Calculated properties

At the DFT-r2SCAN level, orthorhombic Fe2MnGe3 (space group Cmmm, No. 65) shows a bulk modulus of 108 GPa.